{"formula": "Co₃Fe₃NiPt", "sg": "C2/m", "xc": "PBEsol+DMFT", "long-time d-shell moment in the paramagnet (maximum over sites) [μB]": 2.118, "largest instantaneous d-shell magnetic moment [μB]": 2.537}
{"formula": "CrMg₆NiO₈", "sg": "P4/mmm", "case": "neutral vacancy on the O sublattice (V_{O}) (next to 4 Mg and 2 Ni), supercell of 32 atoms", "xc": "PBEsol+DMFT", "long-time d-shell moment in the paramagnet (maximum over sites) [μB]": 2.943, "largest instantaneous d-shell magnetic moment [μB]": 3.041}
{"formula": "CaCuO₈W₂", "sg": "P1̄", "xc": "PBEsol+DMFT", "long-time d-shell moment in the paramagnet (maximum over sites) [μB]": 0.888, "largest instantaneous d-shell magnetic moment [μB]": 0.959}
{"formula": "Mn3Fe", "sg": "I4/mmm", "xc": "PBEsol+DMFT", "long-time d-shell moment in the paramagnet (maximum over sites) [μB]": 0.695, "largest instantaneous d-shell magnetic moment [μB]": 2.157, "quasiparticle mass renormalization": 1.862}
{"formula": "Ga₄Mn₃", "sg": "R3̄m", "case": "(0001) surface, 6.5 Å thick layer", "xc": "PBEsol+DMFT", "long-time d-shell moment in the paramagnet (maximum over sites) [μB]": 2.899, "largest instantaneous d-shell magnetic moment [μB]": 3.202}
{"formula": "Hf2Nb2S7Te", "sg": "Cm", "case": "As substituting for S (site 2 of 7), 1 in 14", "xc": "PBEsol+DMFT", "long-time d-shell moment in the paramagnet (maximum over sites) [μB]": 0.285, "largest instantaneous d-shell magnetic moment [μB]": 1.700}
{"formula": "graţianite (Bi₂MnS₄)", "xc": "PBEsol+DMFT", "remark": "not the ground state", "long-time d-shell moment in the paramagnet (maximum over sites) [μB]": 4.779, "largest instantaneous d-shell magnetic moment [μB]": 4.802}
{"formula": "Sr2FeNbO6", "sg": "P21/c", "xc": "PBEsol+DMFT", "remark": "not the ground state", "long-time d-shell moment in the paramagnet (maximum over sites) [μB]": 4.672, "largest instantaneous d-shell magnetic moment [μB]": 4.703}